Simulation summary

| compound | symmetry | case | method | remark | result | experiment |
|---|---|---|---|---|---|---|
| NbMo3C2N2 | P3m1 | - | DFT-PBEsol | - | mean density of states in a window of roughly ±0.2 eV centred on EF 0.333 states/eV per atom | - |
| TlGaPAs | P3m1 | -1% uniaxial strain along [0001] | DFT-PBEsol | doubtful | mean density of states in a window of roughly ±0.2 eV centred on EF 0.042 states/eV per atom | - |
| Cu3PBi | Pmm2, orthorhombic | - | DFT-PBEsol | - | mean density of states in a window of roughly ±0.2 eV centred on EF 0.368 states/eV per atom | - |
| SnCdS2 | P4mm | at 1 GPa | DFT (LDA) | doubtful | mean density of states in a window of roughly ±0.2 eV centred on EF 0.258 states/eV per atom | - |
| Sn5C4Ge | P3m1, trigonal | - | rev-vdW-DF2 | - | mean density of states in a window of roughly ±0.2 eV centred on EF 0.226 states/eV per atom | - |
| CuSe | P4/nmm, tetragonal | - | r2SCAN+D3(BJ) | - | mean density of states in a window of roughly ±0.2 eV centred on EF 0.667 states/eV per atom; mean Fermi speed 4.594 10⁵ m/s; relative energy E_rel (reference: P63/mmc structure) 48.76 meV atom⁻¹ | - |
| NbTiSiGe | Pm | - | r2SCAN+rVV10 | - | mean density of states in a window of roughly ±0.2 eV centred on EF 0.513 states/eV per atom | - |
| Pd | - | pressure: 7.5 GPa | DFT-PBEsol | - | mean density of states in a window of roughly ±0.2 eV centred on EF 2.056 states/eV per atom; mean Fermi speed 3.091 10⁵ m/s; melting temperature Tm 2118 K | Pd (Fm-3m) at ambient pressure: melting point = 1552 °C (freezing point) |
| Pt2WSe6 | - | ultrathin sheet, with the lattice vectors of WPt2S6 | DFT-PBEsol | doubtful: the average over energy may be far from the value at the Fermi level itself, and can even change the other way | mean density of states in a window of roughly ±0.2 eV centred on EF 0.646 states/eV per atom | - |
| TaBaO3 | Pm-3m, cubic | - | PBE+U | - | mean density of states in a window of roughly ±0.2 eV centred on EF 0.243 states/eV per atom | - |
| Ta3Ge4Si2 | C2, monoclinic | - | LAK | - | mean density of states in a window of roughly ±0.2 eV centred on EF 0.347 states/eV per atom | - |
| Pb4C3Ge | P-4m2, tetragonal | under biaxial strain of +2% in the (001) plane | DFT-PBE | - | mean density of states in a window of roughly ±0.2 eV centred on EF 0.215 states/eV per atom | - |
| BaGe | Cmcm, orthorhombic | - | DFT-PBE | - | mean density of states in a window of roughly ±0.2 eV centred on EF 0.334 states/eV per atom | - |
| monteponite (CdO) | - | - | DFT-PBEsol | - | mean density of states in a window of roughly ±0.2 eV centred on EF 0.045 states/eV per atom | - |
| NiAgSeTe | R3m, rhombohedral | pressure: 12 GPa | PW91 | doubtful: the average over energy may be far from the value at the Fermi level itself, and can even change the other way | mean density of states in a window of roughly ±0.2 eV centred on EF 0.534 states/eV per atom | - |
| Nb2Zr2HfN5 | Cm, monoclinic | -3% strain applied along the [010] axis | DFT-PBEsol | - | mean density of states in a window of roughly ±0.2 eV centred on EF 0.337 states/eV per atom; tension-positive uniaxial stress -12.13 GPa | - |
| ReMoO6 | P4mm | - | DFT (LDA) | - | mean density of states in a window of roughly ±0.2 eV centred on EF 0.161 states/eV per atom | - |
| InLiCs2I6 | P4/mmm, tetragonal | - | PBE+D3(BJ) | doubtful | mean density of states in a window of roughly ±0.2 eV centred on EF 0.158 states/eV per atom | - |
| Al3Co3Ti2 | P-4m2, tetragonal | under biaxial strain of +1.5% in the (001) plane | DFT-r2SCAN | - | mean density of states in a window of roughly ±0.2 eV centred on EF 0.902 states/eV per atom | - |
| Ni3Co3GeSi2 | Pm, monoclinic | with the lattice vectors of Pd3Ni3GeSi2 | DFT (LDA) | - | mean density of states in a window of roughly ±0.2 eV centred on EF 1.088 states/eV per atom; spin polarisation of the electronic states near the Fermi level -55.28 %; maximum atom-resolved spin moment 0.941 Bohr magnetons | - |
| Cd4Te3Se | - | sheet | DFT (LDA) | - | mean density of states in a window of roughly ±0.2 eV centred on EF 0.246 states/eV per atom | - |
| SnSeTe | P3m1 | -0.75% uniaxial strain along [1-100] | PBE+D3(BJ) | - | mean density of states in a window of roughly ±0.2 eV centred on EF 0.505 states/eV per atom; mean Fermi speed 6.857 10⁵ m/s; strain energy per atom 0.210 meV atom⁻¹; tension-positive uniaxial stress -0.353 GPa | - |
| PdFe | P6_3/mmc, hexagonal | - | DFT-PBE | - | mean density of states in a window of roughly ±0.2 eV centred on EF 0.775 states/eV per atom; mean Fermi speed 3.784 10⁵ m/s; spin polarisation of the electronic states near the Fermi level -63.82 %; maximum atom-resolved spin moment 2.971 Bohr magnetons | PdFe (CuAu type, P4/mmm): ordered moment = 2.9 μB (for Fe, ordered state) |
| NbTaC2 | P4/mmm, tetragonal | - | DFT (LDA) | - | mean density of states in a window of roughly ±0.2 eV centred on EF 0.342 states/eV per atom; mean Fermi speed 8.467 10⁵ m/s | - |
| MoNbN2 | P-6m2, hexagonal | pressure: 7.5 GPa | r2SCAN+rVV10 | - | mean density of states in a window of roughly ±0.2 eV centred on EF 0.421 states/eV per atom; mean Fermi speed 5.099 10⁵ m/s | - |
| Mo2NbTi | Imm2, orthorhombic | under biaxial strain of +2.4% in the (001) plane | rev-vdW-DF2 | - | mean density of states in a window of roughly ±0.2 eV centred on EF 0.961 states/eV per atom; strain energy per atom 14.68 meV atom⁻¹; average in-plane stress (tensile positive) 5.316 GPa | - |
| Au | - | pressure: 12 GPa | DFT-r2SCAN | - | mean density of states in a window of roughly ±0.2 eV centred on EF 0.254 states/eV per atom; mean Fermi speed 14.64 10⁵ m/s; directionally averaged bare plasma frequency 9.532 eV; direction-averaged ρλ 8.042 10⁻¹⁶ Ω m² | Au (Fm-3m) at ambient pressure: plasma energy = 9 eV |
| FeSnH2 | Cmmm, orthorhombic | with the lattice vectors of TiFeH2 | DFT-PBEsol | doubtful | mean density of states in a window of roughly ±0.2 eV centred on EF 0.348 states/eV per atom | - |
| MgSr4Li | I422, tetragonal | under biaxial strain of +3% in the (100) plane | optB88-vdW | - | mean density of states in a window of roughly ±0.2 eV centred on EF 1.025 states/eV per atom | - |
| NbWS2Se2 | - | sheet, +1.5% biaxial strain in its plane | DFT-PBEsol | - | mean density of states in a window of roughly ±0.2 eV centred on EF 0.489 states/eV per atom; strain energy per atom 5.913 meV atom⁻¹; mean in-plane stress (σxx + σyy)/2 (negative in compression) 2.134 N/m | - |
| Fe5Pt2Ni3 | P4/mmm | - | WC | - | mean density of states in a window of roughly ±0.2 eV centred on EF 0.712 states/eV per atom; spin polarisation of the electronic states near the Fermi level -45.37 %; maximum atom-resolved spin moment 2.728 Bohr magnetons | - |
| GaBAsSb | P3m1, trigonal | - | RPBE | - | mean density of states in a window of roughly ±0.2 eV centred on EF 0.405 states/eV per atom; mean Fermi speed 8.415 10⁵ m/s | - |